Rb3NbSeTe3 [R3m, rhombohedral], -2.4% (0001) biaxial strain
functional: B1WC
calculated band gap: 2.0 eV